Calculated properties

With SCAN+rVV10, we obtain for a Sn_In center in hexagonal In₃Hf₁₀Sb₃ in P6̄2m, no. 189 (substitution level 1/6) a density of states within about 0.4 eV of the Fermi level of 0.605 states/eV per atom.
Calculations on the orthorhombic NiSbO₂ (010) surface in C222₁, no. 20 (8.4 Å thick film) with r2SCAN (remark: doubtful: it includes the strain energy of another functional's geometry) yield a surface energy of 1.41 J/m².
Calculations on a Zr_Hf center in cubic PtMoHf₂ in Fm3̄m, no. 225 (6.25% Zr-doped) with r2SCAN yield a density of states within about 0.4 eV of the Fermi level of 0.375 states/eV per atom.
With r2SCAN, we obtain for a Ti_Si⁰ center in monoclinic Ti₃SiO₈ in P2/m, no. 10 (48-atom supercell, elemental reference states) a defect formation energy of -1.63 eV.
Calculations on a Vac_Ga⁰ center in rhombohedral Al₅GaP₆ in R3, no. 146 (48-atom supercell) with LDA (remark: doubtful: the moment doesn't fit the electron count, so bands are partly filled on this k-mesh) yield a net spin moment of the cell of 2.579 μB and a largest spin moment on one atom of 0.539 μB.
Calculations on a Pb_Ir center in tetragonal IrLaSiN in P4/nmm, no. 129 (substitution level 1/8) with rev-vdW-DF2 yield a density of states within about 0.4 eV of the Fermi level of 0.333 states/eV per atom.
With PBEsol, we obtain for the tetragonal Cu₂Ag₃ (110) surface in P4mm, no. 99 (8.1 Å thick film) a calculated band gap of 0.00 eV.
Calculations on a Cdᵢ⁰ center in cubic Pd₃CdO₄ in Pm3̄n, no. 223 (32-atom supercell, elemental reference states) with PBEsol yield a defect formation energy of 4.57 eV.